Within HISS, the (11-20) surface of Cd4ZnS5 (space group R3m) (4.0 Å film) is found to have a computed E_gap of 3.61 eV.
KScRu2O6 (space group Imm2) was studied in HSEsol, where its computed E_gap equals 0.00 eV.
Within HSE06, the (100) surface of Ge3Si2C (space group I-4m2) (3.7 Å film, hydrogen-capped) is found to have a computed E_gap of 1.81 eV.
the Pd2Ge3(001) surface (space group Pnma) (12.6 Å film) was studied in HSE06, where its computed E_gap equals 0.00 eV.
Within BEEF-vdW, the (001) surface of LiCdBO3 (space group P-1) (16.5 Å film) is found to have a computed E_gap of 2.75 eV.
Within optB86b-vdW, Ba5Zn6 (space group P-6m2) is found to have a computed E_gap of 0.00 eV.
Tl3ClBr2 (space group Immm) was studied in LDA, where its computed E_gap equals 2.08 eV.
the BaNiGa3(100) surface (space group I4mm) (6.6 Å film) was studied in r2SCAN+rVV10, where its computed E_gap equals 0.00 eV.